First-principles data

Q: What does GFN1-xTB (tight binding) give for As substituting for Ge (site 2 of 7) in SnGe11 [R3] (1 in 44)?
A: The DOS within ~0.4 eV of EF is 0.186 states/eV per atom.

Task: estimate the DFT (PBEsol) result for a sheet of RhClI2.
Answer: electron affinity (EA) 4.4 eV

Task: estimate the PET-OMat-S (machine-learned potential) result for TaV4S8 [C2/m] (remark: doubtful: it relaxed to a cell whose proportions differ from the given one's by over 8%).
Answer: highest zone-center phonon frequency of the computed cell 455.2 1/cm and mixing energy relative to V5S8 and Ta5S8 in the C2/m structure 11.47 meV/atom

Q: What does vdW-DF-cx give for ZrAg4 [Immm]?
A: The DOS within ~0.2 eV of EF is 0.456 states/eV per atom.

Q: What does DFT (r2SCAN) give for Cu2Co8Ni [C2/m]?
A: The DOS within ~0.4 eV of EF is 0.748 states/eV per atom, the spin polarization P close to the Fermi level is -64.39 % and the highest spin moment of any atom is 1.958 Bohr magnetons.

Q: What does BLYP give for Pt substituting for Pd in delafossite PdCoO2 [R-3m] (14.3% Pt)?
A: The DOS within ~0.4 eV of EF is 0.311 states/eV per atom.

Q: What does r2SCAN+rVV10 give for Fe at the Co position in CoAuSn2 [P-3m1] (1 of 9 replaced) (remark: doubtful)?
A: The total spin moment ms of the cell is 1.766 Bohr magnetons.

Task: estimate the DFT (PBEsol) result for the (010) surface of Co2Ag3Al3 [Cm] (7.2 Å film).
Answer: work function Φ 4.2 eV

Task: estimate the HSE06+D3 result for a sheet of Sr2SnI6 [C2/m] (thickness 1 layer).
Answer: cleaving energy 0.1 J/m²

Q: What does DFT (r2SCAN) give for a neutral Mg-on-Zn antisite defect in ordered Mg0.8Zn0.2Cu [P4/mmm] (cell size N_atoms = 40)?
A: The DOS within ~0.4 eV of EF is 0.275 states/eV per atom.

Task: estimate the optPBE-vdW result for Cr2Fe4AlGa [P-4m2] (remark: doubtful).
Answer: total magnetic moment per atom 0.6 μ_B/atom

Q: What does MS-B86bl give for Zn at the Pd position (site 1 of 4) in TaPd9Sb2 [P4/mmm] (Zn doping level: 5.56%)?
A: The DOS within ~0.4 eV of EF is 0.598 states/eV per atom.

Task: estimate the DFT (LDA) result for the (10-10) surface of YAuSi [P-62m] (12.0 Å film).
Answer: work function Φ 2.8 eV

Q: What does hybrid DFT (HSE06) give for a neutral Ti-on-Hf antisite defect (site 1 of 2) in Hf4ZrTiN6 [P3] (36-atom supercell, referenced to the pure elements) (remark: doubtful: it includes the strain energy of another functional's geometry)?
A: The formation energy E_f is 0.3 eV.

Q: What does hybrid DFT (HSE06) give for CoAuAgSn2 [P3m1]?
A: The total magnetic moment per atom is 0.2 μ_B/atom.

Q: What does hybrid DFT (HSE06) give for In at the Al position (site 1 of 3) in ordered Ga0.25Al0.75Sb [I-42m] (1 of 12 replaced)?
A: The calculated maximum bandgap in the neighbourhood of the Fermi energy is 1.341 eV and the calculated gap between the highest occupied and lowest unoccupied levels is 1.341 eV.

Q: What does DFT (r2SCAN) give for a neutral Y-on-Zn antisite defect in Y2AuZn [P4/mmm] (32-atom supercell, referenced to the pure elements)?
A: The formation energy E_f is 2.3 eV.

Q: What does DFT (r2SCAN) give for Mg3Ni2O6 [I4/mmm]?
A: The mean atomic volume is 10 Å^3/atom.

Q: What does r2SCAN+SOC give for YSc2PtGa3Ge2 [Amm2] (remark: doubtful: it includes the strain energy of another functional's geometry)?
A: The ΔEf is -0.9 eV/atom.

Q: What does DFT (r2SCAN) give for Ag at the Mo position (site 2 of 3) in Nb2W2Mo3C7 [P3m1] (Ag doping level: 16.7%) (remark: doubtful: the cells may differ in a second way, such as a distortion that only some of them made, so their differences needn't come from the stated change)?
A: The average distance from the dopant site to its 6 nearest neighbors is 2.483 Å.

Q: What does PET-OMat-S (machine-learned potential) give for the (1 0 0) Mg2LaPd2 surface [I4/mmm] (film thickness 8.2 Å)?
A: The surface formation energy is 0.9 J/m².

Q: What does hybrid DFT (HSE06) give for Au substituting for Zn (site 2 of 3) in alpha-Zn3P2 [P42/nmc] (1 in 24)?
A: The calculated maximum bandgap in the neighbourhood of the Fermi energy is 0.805 eV and the calculated gap between the highest occupied and lowest unoccupied levels is 0.000 eV.
Experiment gives undoped Zn3P2 (tetragonal, P42/nmc) a band gap of 1.5 eV (direct).

Q: What does DFT (PBEsol) give for ordered Sc0.75Ga0.25N [C2/c]?
A: The hole effective mass mh* harmonically averaged over directions is 0.484 m0.

Task: estimate the hybrid DFT (HSE06) result for the (11-20) Pb2TaRuO6 surface [R-3] (film thickness 8.5 Å).
Answer: total magnetic moment per atom 0.1 μ_B/atom